Calculated properties

Calculations on a defect pair of a beryllium-on-aluminum substitution and interstitial hydrogen in aluminum nitride (charge -1, spin 1/2, about Cs symmetry, nucleus: Al with 4 N at 1.90 to 1.92 Å and 1 H at 2.05 Å, 2.05 Å from the atom with the most spin) with PBEsol on HSE06 geometries (remark: this charge is never the stable one; the isotropic part lacks core polarization) yield a ²⁷Al isotropic hyperfine coupling constant of -3.12 MHz and a ²⁷Al anisotropic hyperfine constant b (A∥ = a + 2b) of 1.82 MHz.